MnRuP2 (No. 11) was studied in GGA-PBEsol, where its cell parameter a equals 5.430 Å, its b lattice parameter equals 2.947 Å, its c lattice constant equals 6.017 Å, its calculated density equals 7.519 g/cm^3, its ⟨dNN⟩ equals 2.277 Å and its ∠(a, c) of the conventional cell equals 90.73 °.
Within r²SCAN, a sheet of W2Mo2Se3STe4 is found to have a ⟨dNN⟩ of 2.556 Å, an out-of-plane distance between the outermost atoms of 3.515 Å, a cell parameter a of 6.840 Å, a b lattice parameter of 11.85 Å, an average distance between S and its 3 nearest neighbours of 2.422 Å and an average distance between Se and its 3 nearest neighbours of 2.557 Å.